Computed values

## Ir (space group Fm3̄m, No. 225), H-N interstitial pair, 108-site supercell, pair separation 3.27 Å, 1 common host neighbor, H coordinated by 6 Ir and N by 4 Ir
RPBE on rescaled r2SCAN geometries results
remark: not checked against measurements
binding energy (positive if they attract): -0.020 eV

## Mo (space group Im3̄m, No. 229), B-O interstitial pair, 108-site supercell, pair separation 2.92 Å, 1 common host neighbor, B coordinated by 6 Mo and O by 5 Mo
RPBE on rescaled r2SCAN geometries results
remark: not checked against measurements; the interaction reaches far, so further shells and periodic images may matter
binding energy (positive if they attract): 0.477 eV

## Al (space group Fm3̄m, No. 225), defect pair of ruthenium and off-center fluorine, each replacing one aluminum atom,, 3.37 Å pair in a 108-site cell, parent sites 3.99 Å apart, 2 host atoms common to both first shells, F–Al coordination number 3
PBEsol on rescaled r2SCAN geometries results
remark: the same calculation in r2SCAN missed its lab check on indium's pairs in Cu and Ag; may include binding to the vacancy beside F; may not be converged with the k-mesh
binding energy (positive if they attract): 0.121 eV

## lone N atom on free-standing 2D h-BN with a 6-atom ring vacancy, the pore rim of 6 atoms each carrying one H
RPBE-D3(0) on r2SCAN+rVV10 geometries results
remark: barely checked against measurements; a lower state that displaces an atom of the sheet isn't counted
binding energy (at its deepest site, against the free atom, positive if bound): 1.00 eV
energy relative to ½ N2 (at its deepest site): 4.03 eV
energy relative to an adatom on the pristine sheet (at its deepest site): -0.58 eV

## NiSi (nickel silicide) (space group Pnma, No. 62), defect pair of platinum and off-center oxygen, each replacing one nickel atom,, MnP-type lattice, 96-site supercell, 3.40 Å apart on sites 4.18 Å apart, with 1 host neighbour(s) in common, O next to 3 Si
PBEsol on rescaled r2SCAN geometries results
remark: not checked against measurements; may include binding to the vacancy beside O; the interaction reaches far, so further shells and periodic images may matter
binding energy (positive if they attract): 0.115 eV

## single gold adatom on suspended monolayer HfSe₂ (1T polytype) without defects
RPBE on r2SCAN+rVV10 geometries results
remark: the same calculation in r2SCAN+rVV10 missed its lab check; may not be converged
binding energy (at its deepest site, against the free atom, positive if bound): 0.54 eV

## NiAl (space group Pm-3m), Cu-O pair (Cu on Ni's site and O off-centre on a vacant Ni site), CsCl type structure, 108-site supercell, 4.94 Å apart, on lattice sites 4.05 Å apart, sharing no host neighbours, O beside 4 Al and 1 Ni
r2SCAN results
remark: not checked against measurements; may include binding to the vacancy beside O
binding energy (positive if they attract): 0.008 eV

## single Y atom on free-standing ML 1T-SnS₂ with a top-bottom S vacancy pair at the shortest possible separation
rev-vdW-DF2 on r2SCAN+rVV10 geometries results
remark: the same calculation in r2SCAN+rVV10 missed its lab check; a lower state that displaces an atom of the sheet isn't counted
binding energy (at its deepest site, against the free atom, positive if bound): 6.18 eV
energy relative to an adatom on the pristine sheet (at its deepest site): -0.16 eV

## one Cr atom on free-standing pristine monolayer 1H-MoS2, at 2% biaxial tension
r2SCAN+rVV10 results
remark: this method missed its lab check
binding energy (at its deepest site, against the free atom, positive if bound): 1.51 eV
energy relative to the free atom (at the transition state for passing through): 0.79 eV
energy relative to bulk Cr (at its deepest site): 2.24 eV
energy relative to bulk Cr (at the transition state for passing through): 4.53 eV

## Cu (space group Fm3̄m, No. 225), interstitial C paired with Co substituting for Cu, cell with 108 lattice sites, defect–defect distance 1.77 Å, 4 bridging host atoms, C 5-fold coordinated to Cu
PBEsol on rescaled r2SCAN geometries results
remark: not checked against measurements; the functionals find different magnetic states
binding energy (positive if they attract): 1.001 eV

## Co (space group Fm3̄m, No. 225), interstitial O paired with Cu substituting for Co, supercell size: 108 sites
RPBE on rescaled r2SCAN geometries results
remark: not checked against measurements
binding energy (of the most stable configuration found, positive if they attract): 0.072 eV

## Ru (space group P63/mmc, no. 194), interstitial N paired with Cl sitting off-centre in the Ru vacancy, pair at 2.50 Å in a cell of 96 lattice sites, no bridging host atoms, 3 Ru in the first shell of Cl, 5 in that of N
PBEsol on rescaled r2SCAN geometries results
remark: not checked against measurements; may include binding to the vacancy beside Cl; the interaction reaches far, so further shells and periodic images may matter
binding energy (positive if they attract): 1.040 eV

## single Pb atom on freestanding 1T-ZrS₂ monolayer with one S vacancy in the top S layer
RPBE on r2SCAN+rVV10 geometries results
remark: the same calculation in r2SCAN+rVV10 missed its lab check
binding energy (at its deepest site, against the free atom, positive if bound): 2.32 eV
energy relative to the free atom (at the transition state for passing through): 1.25 eV
energy relative to an adatom on the pristine sheet (at its deepest site): -0.33 eV
energy relative to an adatom on the pristine sheet (at the transition state for passing through): 3.24 eV

## Cs single atom on a free-standing 1H-WSe₂ monolayer with a single O-for-Se substitution in the top Se layer
HSE06+rVV10 on r2SCAN+rVV10 geometries results
remark: the same calculation in r2SCAN+rVV10 missed its lab check
binding energy (at its deepest site, against the free atom, positive if bound): 2.03 eV
energy relative to the free atom (at the transition state for passing through): 8.18 eV
energy relative to an adatom on the pristine sheet (at its deepest site): -0.61 eV
energy relative to an adatom on the pristine sheet (at the transition state for passing through): 9.59 eV

## single Cd atom on free-standing ML 1T-SnS₂ with a top-bottom S vacancy pair at the shortest possible separation
HSE06+rVV10 on r2SCAN+rVV10 geometries results
remark: the same calculation in r2SCAN+rVV10 missed its lab check
binding energy (at its deepest site, against the free atom, positive if bound): 0.73 eV
energy relative to the free atom (at the transition state for passing through): -0.12 eV
energy relative to an adatom on the pristine sheet (at its deepest site): -0.48 eV
energy relative to an adatom on the pristine sheet (at the transition state for passing through): 0.13 eV

## Ru-Al compound RuAl (space group Pm3̄m, No. 221), pair of substitutional titanium atoms on the Al sublattice, CsCl-type lattice, 108-site supercell, 5.20 Å apart on sites 5.17 Å apart, with 1 host neighbour(s) in common
r2SCAN results
remark: not checked against measurements
binding energy (positive if they attract): -0.038 eV